DFT results

compound & symmetry & method & result \\
\hline
dilanthanum tricarbide (La2C3) & I-43d & DFT-r2SCAN & ε″ (interband, 0.5 eV) 68; ε″ (interband, 0.75 eV) 55; ε″ (interband, 1 eV) 39; ε″ (interband, 1.25 eV) 24; ε″ (interband, 1.5 eV) 13; ε″ (interband, 2 eV) 5.7 \\
Ca4AgZn3 & R-3m & DFT-r2SCAN & ε″ (interband, 0.5 eV) 56; ε″ (interband, 0.75 eV) 12; ε″ (interband, 1 eV) 5.9; ε″ (interband, 1.25 eV) 4.0; ε″ (interband, 1.5 eV) 3.4; ε″ (interband, 2 eV) 5.1 \\
ordered Sc3SiTe0.5Se1.5 & C2/m & DFT-r2SCAN & mean ε2 over 800–2500 nm (interband only, no Drude term) 11 \\
Nb3V & Fm-3m & DFT-r2SCAN & ε″ (interband, 0.5 eV) 150; ε″ (interband, 0.75 eV) 98; ε″ (interband, 1 eV) 56; ε″ (interband, 1.25 eV) 34; ε″ (interband, 1.5 eV) 23; ε″ (interband, 2 eV) 24 \\
K2Co(SeO4)2·2H2O & P-1 & DFT-HSE06 & calculated bandgap 4.6 eV \\
Tl2AgIrCl6 & Fm-3m & r²SCAN+rVV10 shifted to the HSE06 gap & optical absorption coefficient for vertical transitions at a wavelength of 589 nm 0.00 per μm; ideal solar cell efficiency for a 0.5 μm thick absorber with direct absorption only 2.9 % \\
CrNi3Rh4 & Pmma & DFT-r2SCAN & free-carrier plasma frequency 4.36 eV; √⟨v_F²⟩ 2.76 ×10⁵ m/s; ρ·λ 8.34 ×10⁻¹⁶ Ω m²; lowest Drude plasma frequency 4.00 eV; maximum Drude plasma frequency 4.87 eV; resistivity scaling figure of merit ρλ for the best axis 6.73 ×10⁻¹⁶ Ω m² \\
Y2IrCuGa4 & Amm2 & DFT-r2SCAN & reflectance at a wavelength of 450 nm 46 %; reflectance at a wavelength of 550 nm 52 %; reflectance at a wavelength of 633 nm 53 %; reflectance at a wavelength of 650 nm 54 % \\